{"formula": "Sc2Ni2GaSi", "sg": "C2/m, monoclinic", "xc": "AM05", "remark": "doubtful: it includes the strain energy of another functional's geometry", "mixing energy relative to ScNiGa and ScNiSi in the Imma structure [meV/atom]": 8.936}